DFT results

an O-vacancy complex with 2 N in place of 2 neighboring O, near the interface between amorphous Al2O3 and the amorphous InGaZnO4 beneath it (0.2 angstroms inside the InGaZnO4 (amorphous) from interface 1) was studied in HSE06 (remark: one site in one model; the defect moves or rebonds away from this site; this method missed its lab check), where its isotropic 14N hyperfine parameter at the most spin-polarized atom in charge state +3 equals 19.2 MHz.
gas-phase negative ion formation via e⁻ + CHI → CH + I⁻ was studied in PBE0-D3(BJ)//ωB97X-D3(BJ) (remark: not checked against measurements; a ground state's spin is unsure), where its Eth (thermochemical, 0 K) equals -0.16 eV.
Within r2SCAN, an O atom (bonded to 2 In and 1 Ga; 2.56 Å from the defect) at an O vacancy holding two H (charge 0; as two H on metals; the missing O was bonded to 2 In and 2 Ga; nearest metals Ga at 1.8 Å, In at 2.1 Å, Ga at 2.4 Å, In at 2.5 Å and In at 3.6 Å) in a-InGaZnO4 cooled at a rate of 270 × 10¹² K/s (remark: such values missed their lab check; a learned potential made the glass) is found to have a C_Q(¹⁷O) of 5.22 MHz and an electric field gradient asymmetry parameter of 0.24.
the gas-phase reaction Ru(acac)3 + H2O → Ru(OH)(acac)2 + Hacac (acac: acetylacetonato) was studied in PBE0-D3(BJ) (remark: not checked against measurements; the saddle lies below the separated products; the barrier from the reactants' complex may be much higher), where its ΔH‡ (298 K), one step, relative to separated reactants equals 88.2 kJ/mol and its single-step activation entropy from isolated reactants at T = 298 K, p = 1 bar equals -147 J/(mol K).